First-principles data

When the neutral Se vacancy in a sheet of InGaSeTe (36-atom cell) is calculated with PBEsol (remark: doubtful), the electron affinity is 4.65 eV.
We ran PET-OMat-S (machine-learned potential) on Cd3Hg2Se2Te3 (R3m, rhombohedral) and found that its bulk modulus is 37 GPa.
As measured, TiN (Fm-3m) has a work function of 4.7 eV. We ran LDA on a rock salt TiN(110) slab (6.0 Å film) and found that its work function is 3.34 eV.
When VW2Si6 (Fmmm, orthorhombic) is calculated with SevenNet-0 (machine-learned potential), the volume is 13.4 Å³/atom.